Calculated properties

With BEEF-vdW, we obtain for GaHfZr (space group P6<sub>3</sub>/mmc) (remark: without LO-TO splitting) a highest phonon wavenumber at q = 0 (without LO–TO splitting) of 189 cm⁻¹.
With GGA-PBEsol, we obtain for Hf5Ga2C3 (space group R-3m) (at 12 GPa) (remark: without LO-TO splitting) a highest phonon wavenumber at q = 0 (without LO–TO splitting) of 667 cm⁻¹.
Calculations on PtV (space group P4/mmm) ((100)-plane biaxial strain: +3%) with MEAM (force field) (remark: without LO-TO splitting) yield a highest phonon wavenumber at q = 0 (without LO–TO splitting) of 419 cm⁻¹.
Calculations on HfMo<sub>2</sub>N (space group P4/nmm) with GGA-PBEsol (remark: without LO-TO splitting) yield a highest phonon wavenumber at q = 0 (without LO–TO splitting) of 575 cm⁻¹.